## Zn3S2Se (space group Cc), (010) surface plane, t_film = 11.4 Å
Stillinger-Weber (force field) results
surface formation energy: 1.07 J m-2

## alpha-lithium gallate, (11-20) surface plane, t_film = 8.7 Å
r²SCAN+D4 results
remark: doubtful: it includes the strain energy of another functional's geometry
surface formation energy: 1.96 J m-2

## SnSi3C4 (space group P3m1), (11-20) surface, 8.0 Å film
DFT-LDA results
remark: doubtful: it includes the strain energy of another functional's geometry
surface formation energy: 2.46 J m-2

## KSbS2 (space group C2/c), (001) surface plane, t_film = 5.9 Å
GGA-PBEsol results
surface formation energy: 0.21 J m-2

## Ni2PtFe3 (space group C2/m), (100) surface plane, t_film = 7.7 Å
MACE-MPA-0 (machine-learned potential) results
surface formation energy: 2.30 J m-2

## Ru2NbTa (space group P4/mmm), (110) surface plane, t_film = 6.5 Å
r2SCAN meta-GGA results
surface formation energy: 2.56 J m-2

## delafossite copper gallium oxide, (11-20) surface plane, t_film = 7.4 Å
CHGNet 0.3.0 (machine-learned potential) results
surface formation energy: 0.61 J m-2

## MoGe2 (molybdenum digermanide) (space group Pnma), (010) surface plane, t_film = 3.5 Å
GGA-PBEsol results
remark: doubtful: it includes the strain energy of another functional's geometry
surface formation energy: 1.91 J m-2

## HfTiO4 (hafnium titanate) (space group Pc), (010) surface plane, t_film = 5.0 Å
GGA-PBEsol results
remark: doubtful: it includes the strain energy of another functional's geometry
surface formation energy: 1.00 J m-2

## Sb2InP3 (space group P-6m2), (11-20) surface plane, t_film = 6.9 Å
GGA-PBEsol results
surface formation energy: 0.28 J m-2

## In2AlSb3 (space group I-4m2), (100) surface, 6.8 Å film
PBEsol+D3(BJ) results
remark: doubtful: it includes the strain energy of another functional's geometry
surface formation energy: 0.77 J m-2

## Ni2LaSi2 (space group I4/mmm), (100) surface plane, t_film = 6.1 Å
r2SCAN meta-GGA results
remark: doubtful: it includes the strain energy of another functional's geometry
surface formation energy: 1.51 J m-2

## VGaC2 (space group P6_3mc), (11-20) surface plane, t_film = 6.6 Å
DFT-LDA results
remark: doubtful: it includes the strain energy of another functional's geometry
surface formation energy: 2.17 J m-2

## Ag (silver), (110) surface plane, t_film = 8.8 Å
GGA-PBE results
surface formation energy: 0.87 J m-2
measured: Ag (Fm-3m): mean surface energy 1.14 J/m² (crystal-vapour)

## HfZrC2 (space group Pmmn), (010) surface, 4.6 Å film
PET-OMat-S (machine-learned potential) results
surface formation energy: 1.70 J m-2

## Si5CGe4 (space group R3m), (11-20) surface, 5.6 Å film
PET-OMAD-S (machine-learned potential) results
surface formation energy: 0.88 J m-2